Computed values

GeSi4C4Sn in Imm2 by r²SCAN (remark: doubtful: it includes the strain energy of another functional's geometry) → formation energy 0.20 eV per atom
HfZr2TiSi4 in Pmm2 by GGA-PBEsol → formation energy -0.59 eV per atom
ScBN₂ in C2/m by MACE-MPA-0 (machine-learned potential) (remark: doubtful: it includes the strain energy of another functional's geometry) → formation energy -1.13 eV per atom
Li₂SrSi₂ in I4/mmm by GGA-PBE → formation energy -0.32 eV per atom
Sn₂BaP₂ in I4/mmm by PET-MAD-S 1.6 (machine-learned potential) → formation energy -0.27 eV per atom
magnesium silicon arsenide in Pna2₁ by AM05 (remark: doubtful: it includes the strain energy of another functional's geometry) → formation energy -0.28 eV per atom
Cs2TeCl3I3 in R3m by GGA-PBEsol → formation energy -1.19 eV per atom
In₂PN in P-4m2 by SevenNet-l3i5 (machine-learned potential) → formation energy 0.03 eV per atom
PbZrBa₂O₆ in P4/mmm by r²SCAN (remark: doubtful: it includes the strain energy of another functional's geometry) → formation energy -2.79 eV per atom
Ag2GaAlS4 in Ama2 by SevenNet-l3i5+D3(BJ) (machine-learned potential) → formation energy -0.61 eV per atom
WTa₅N₆ in Cm by GGA-PBEsol → formation energy -1.13 eV per atom
Co2PdNiGe4 in Pm by rSCAN (remark: doubtful: it includes the strain energy of another functional's geometry) → formation energy -0.22 eV per atom